DFT results

* supported Ir_4 cluster on a graphene sheet, best structure from the search, no reaction with the substrate: rev-vdW-DF2 (remark: the same calculation in r2SCAN+rVV10 missed its lab check) energy gain per atom on clustering of isolated adatoms (positive if clustering is favourable) 2.54 eV, single-atom removal energy, referenced to an isolated adatom on the surface 3.78 eV, energy per atom relative to the bulk metal 3.65 eV, binding energy per atom relative to free atoms (positive = bound) 4.06 eV, E_2 + E_2 − E_N (adsorbed clusters, N the total number of atoms) 3.58 eV
* Sb_2 on TiN(111) whose next N layer is fully replaced by NH, best structure from the search, no reaction with the substrate: r2SCAN+rVV10 (remark: this method missed its lab check; an idealized termination) energy gain per atom on clustering of isolated adatoms (positive if clustering is favourable) 1.35 eV, single-atom removal energy, referenced to an isolated adatom on the surface 2.70 eV, binding energy per atom relative to free atoms (positive = bound) 1.72 eV
* a 2-atom Cu cluster on Ru(0001), lowest form found, unreacted with the surface: RPBE (remark: the same calculation in r2SCAN+rVV10 missed its lab check) energy gain per atom on clustering of isolated adatoms (positive if clustering is favourable) 0.07 eV, single-atom removal energy, referenced to an isolated adatom on the surface 0.14 eV, energy per atom relative to the bulk metal 0.18 eV, binding energy per atom relative to free atoms (positive = bound) 2.86 eV
* cluster of 3 Cu atoms on the 2×1-reconstructed Si(100) surface with one H adsorbed on each dimer atom, best structure from the search, no reaction with the substrate: GGA-PBEsol (remark: the same calculation in r2SCAN+rVV10 missed its lab check; an atom lies within the surface; includes the cost of raising sunken adatoms to the surface; rests on an intact structure that is metastable against reacting with the surface; the flat form isn't level) energy gain per atom on clustering of isolated adatoms (positive if clustering is favourable) 0.29 eV, single-atom removal energy, referenced to an isolated adatom on the surface 0.56 eV
* molybdenum cluster (n = 2) on a bare TaC(100) substrate, best structure from the search, no reaction with the substrate: r2SCAN+rVV10 (remark: this method missed its lab check) energy gain per atom on clustering of isolated adatoms (positive if clustering is favourable) 0.89 eV, single-atom removal energy, referenced to an isolated adatom on the surface 1.79 eV, energy per atom relative to the bulk metal 2.09 eV, binding energy per atom relative to free atoms (positive = bound) 3.90 eV
* molybdenum cluster (n = 4) on a bare AlN(10-10) substrate, best structure from the search, no reaction with the substrate: GGA-PBEsol (remark: the same calculation in r2SCAN+rVV10 missed its lab check; the flat form isn't level) energy gain per atom on clustering of isolated adatoms (positive if clustering is favourable) 1.87 eV, single-atom removal energy, referenced to an isolated adatom on the surface 2.38 eV, energy per atom relative to the bulk metal 2.31 eV, binding energy per atom relative to free atoms (positive = bound) 4.81 eV, E_2 + E_2 − E_N (adsorbed clusters, N the total number of atoms) 1.73 eV
* W_4/α-cristobalite SiO2(101), F coverage 4.9 per nm², best structure from the search, no reaction with the substrate: r2SCAN+rVV10 (remark: this method missed its lab check; a much lower form may have been missed; rests on an intact structure that is metastable against reacting with the surface) energy gain per atom on clustering of isolated adatoms (positive if clustering is favourable) 3.47 eV, single-atom removal energy, referenced to an isolated adatom on the surface 5.00 eV, energy per atom relative to the bulk metal 4.62 eV, binding energy per atom relative to free atoms (positive = bound) 3.73 eV, E_2 + E_2 − E_N (adsorbed clusters, N the total number of atoms) 5.26 eV
* 4-atom Cu cluster on the Al(111) surface, best structure from the search, no reaction with the substrate: r2SCAN+rVV10 (remark: this method missed its lab check) energy gain per atom on clustering of isolated adatoms (positive if clustering is favourable) 0.49 eV, single-atom removal energy, referenced to an isolated adatom on the surface 0.67 eV, energy per atom relative to the bulk metal 0.57 eV, binding energy per atom relative to free atoms (positive = bound) 3.57 eV, E_2 + E_2 − E_N (adsorbed clusters, N the total number of atoms) 0.99 eV
* 6-atom molybdenum cluster supported on clean CoSi2(111) with Si-Co-Si trilayer termination, best structure from the search, no reaction with the substrate: r2SCAN+rVV10 (remark: this method missed its lab check; a larger cell may hold a lower, longer shape; the flat form isn't level) energy gain per atom on clustering of isolated adatoms (positive if clustering is favourable) -0.93 eV, energy per atom relative to the bulk metal 0.91 eV, binding energy per atom relative to free atoms (positive = bound) 5.07 eV, E_4 + E_2 − E_N (adsorbed clusters, N the total number of atoms) -0.33 eV
* 6-atom Ta cluster on clean W2N(001) in the tetragonal β-Mo2N structure type, best structure from the search, no reaction with the substrate: RPBE (remark: the same calculation in r2SCAN+rVV10 missed its lab check; a larger cell may hold a lower, longer shape; rests on an intact structure that is metastable against reacting with the surface; the surface is metastable, as it has a lower form) energy gain per atom on clustering of isolated adatoms (positive if clustering is favourable) 0.80 eV, single-atom removal energy, referenced to an isolated adatom on the surface 0.97 eV, energy per atom relative to the bulk metal 0.89 eV, binding energy per atom relative to free atoms (positive = bound) 6.59 eV, E_4 + E_2 − E_N (adsorbed clusters, N the total number of atoms) 1.43 eV, E_3 + E_3 − E_N (adsorbed clusters, N the total number of atoms) 2.06 eV
* 5-atom Mo cluster on the Cu(100) surface, best structure from the search, no reaction with the substrate: GGA-PBEsol (remark: the same calculation in r2SCAN+rVV10 missed its lab check; rests on an intact structure that is metastable against reacting with the surface) energy gain per atom on clustering of isolated adatoms (positive if clustering is favourable) 2.15 eV, single-atom removal energy, referenced to an isolated adatom on the surface 1.87 eV, energy per atom relative to the bulk metal 1.81 eV, binding energy per atom relative to free atoms (positive = bound) 5.31 eV, E_3 + E_2 − E_N (adsorbed clusters, N the total number of atoms) 1.73 eV
* cluster of 3 Rh atoms on the clean (100) surface of distorted cubic TaN, best structure from the search, no reaction with the substrate: r2SCAN+rVV10 (remark: this method missed its lab check; the slab's magnetism may be an artefact; a soft, vacancy-free slab, unlike the real crystal) energy gain per atom on clustering of isolated adatoms (positive if clustering is favourable) 0.18 eV, single-atom removal energy, referenced to an isolated adatom on the surface 0.23 eV, energy per atom relative to the bulk metal 1.13 eV, binding energy per atom relative to free atoms (positive = bound) 4.66 eV
* a 3-atom Co cluster on Rh(111), lowest form found, unreacted with the surface: r2SCAN+rVV10 (remark: this method missed its lab check; the slab's magnetism may be an artefact) energy gain per atom on clustering of isolated adatoms (positive if clustering is favourable) 0.34 eV, single-atom removal energy, referenced to an isolated adatom on the surface 0.75 eV, binding energy per atom relative to free atoms (positive = bound) 4.16 eV
* bismuth cluster (n = 6) on a monolayer MoS2 support, best structure from the search, no reaction with the substrate: HSE06+D3(BJ)//r2SCAN+rVV10 (remark: the same calculation in r2SCAN+rVV10 missed its lab check) energy gain per atom on clustering of isolated adatoms (positive if clustering is favourable) 1.82 eV, binding energy per atom relative to free atoms (positive = bound) 2.37 eV, E_4 + E_2 − E_N (adsorbed clusters, N the total number of atoms) 1.46 eV
* silver cluster (n = 6) on a monolayer WS2 support, best structure from the search, no reaction with the substrate: GGA-PBEsol (remark: the same calculation in r2SCAN+rVV10 missed its lab check) energy gain per atom on clustering of isolated adatoms (positive if clustering is favourable) 1.22 eV, single-atom removal energy, referenced to an isolated adatom on the surface 2.10 eV, energy per atom relative to the bulk metal 1.20 eV, binding energy per atom relative to free atoms (positive = bound) 1.89 eV, E_4 + E_2 − E_N (adsorbed clusters, N the total number of atoms) 2.23 eV, E_3 + E_3 − E_N (adsorbed clusters, N the total number of atoms) 2.54 eV
* 2-atom Co cluster on bare β-Mo2N(001), best structure from the search, no reaction with the substrate: r2SCAN+rVV10 (remark: this method missed its lab check; rests on an intact structure that is metastable against reacting with the surface; the slab's magnetism may be an artefact; its magnetic state differs between methods) energy gain per atom on clustering of isolated adatoms (positive if clustering is favourable) -0.02 eV, single-atom removal energy, referenced to an isolated adatom on the surface -0.04 eV, binding energy per atom relative to free atoms (positive = bound) 3.74 eV